Calculated properties

When La2Ni4GeP3 (P-4m2) is calculated with optB88-vdW, the density of states within about 0.4 eV of the Fermi level is 0.554 states/eV per atom.